Simulation summary

Zr3CuO in Cmcm, (001) surface by r2SCAN+rVV10 => work function 3.13 eV
HfTaSe in P4/nmm, (001) slab by r2SCAN+rVV10 => work function 4.05 eV
CsCl-type PdIn, (110) slab by r²SCAN => work function 4.55 eV
Ti2TaPt5 in Ibam, (100) slab by r²SCAN => work function 4.18 eV
Fe4AlGe in C2/m, (31-2) slab by r²SCAN => work function 4.56 eV
Fe3Pd2 in I4/mmm, (103) slab by r²SCAN => work function 4.44 eV
La2Rh2In in C2/c, (101) slab by r²SCAN => work function 3.14 eV
Y3Ni2In3 in P-62m, (10-10) slab, nonmagnetic calculation by r²SCAN => work function 3.82 eV
MnPd3Ge2 in Pnma, (110) slab by r²SCAN => work function 4.45 eV
NaCdBi in Pnma, (100) surface by r2SCAN+rVV10 => work function 2.89 eV
Cr5B3 in I4/mcm, (102) slab, nonmagnetic calculation by r²SCAN => work function 4.66 eV [expt.: Cr5B3 (I4/mcm): work function 2.72 eV (thermionic emission)]
δ-yttrium(II) hydride in Fm-3m, (111) slab by r2SCAN+rVV10 => work function 2.90 eV
CaTi11B24 in R-3m, (22-43) surface by r²SCAN => work function 4.14 eV
La6BiS4 in Cmcm, (130) slab by r2SCAN+rVV10 => work function 2.66 eV
TiTaMo in C2/m, (31-1) slab by r2SCAN+rVV10 => work function 3.81 eV
Ca2Al7 in R-3m, (10-17) slab by LDA => work function 3.67 eV
TaRu2Pt in P4/mmm, (212) slab by r²SCAN => work function 4.58 eV
TiV2Mo in Immm, (012) slab by r2SCAN+rVV10 => work function 3.80 eV
Co3B in Pnma, (121) surface by r²SCAN => work function 4.76 eV
La2Ru in Pnma, (010) surface by r²SCAN => work function 2.70 eV
HfTi2O in Cmmm, (001) slab by r²SCAN => work function 3.65 eV
SrAu2Bi4 in P42/mnm, (100) slab by r2SCAN+rVV10 => work function 3.57 eV
HfW2 in I4/mmm, (103) slab by r²SCAN => work function 4.78 eV
CeIrZn2 in Cmcm, (112) slab by r²SCAN => work function 3.62 eV
Y2NiAlGe5 in Amm2, (110) slab, nonmagnetic calculation by r²SCAN => work function 3.92 eV
LaAu2Ga2 in P4/nmm, (100) slab by r²SCAN => work function 4.04 eV
K3As2Te4 in C2/c, (021) slab by r²SCAN => work function 4.53 eV
AuSi in Cmcm, (001) surface by r²SCAN => work function 5.17 eV
Zr3Ga2 in P4/mbm, (111) slab by r²SCAN => work function 4.00 eV
LuSnO in P4/nmm, (102) surface by r²SCAN => work function 3.81 eV
Zr4CoCu in I422, (310) slab by r²SCAN => work function 3.69 eV
Sr2PdSn6 in Cmce, (111) slab by r²SCAN => work function 3.71 eV